DFT results

DD-r2SCANH predicts that Si2H2Cl4 (P21/c) has a theoretical band gap of 7.69 eV.

r2SCAN gives rhombohedral C2NiO6Pb (R-3m) (at a pressure of 2.5 GPa) (remark: doubtful) a CBM effective mass of 1.76 mₑ.

r2SCAN predicts that rhombohedral InN8Sc7 (R-3m) has a theoretical direct band gap of 1.489 eV.

MACE-MPA-0 (machine-learned potential) gives monoclinic Al2GeIn2MgSe8 (Cm) a Voigt–Reuss–Hill shear modulus of 16.72 GPa, a VRH Young's modulus of 45.46 GPa, an isotropic Poisson ratio (VRH) of 0.360, a longitudinal sound velocity vl (polycrystalline) of 3.995 km/s, an aggregate shear-wave velocity VS of 1.869 km/s and a θD from the mean sound velocity of 214.0 K.

MACE-MPA-0 (machine-learned potential) predicts that WMn2B4 (Immm) (+3% biaxial strain in the (010) plane) has an atomic volume of 8.7 Å³/atom.

QSGW predicts that CaPbTe2 (P4/mmm) has a theoretical direct band gap of 1.605 eV.

PBEsol predicts that trigonal CoCu2Ni3 (P3m1) has a density of states within about 0.2 eV of the Fermi energy of 0.976 states/eV per atom, a spin polarization around the Fermi energy of -62.02 % and a highest spin moment of any atom of 1.663 Bohr magnetons.

optB88-vdW predicts that tetragonal La3Mn2N3P2 (I4/mmm) (remark: doubtful: it includes the strain energy of another functional's geometry) has a formation enthalpy of -1.31 eV per atom.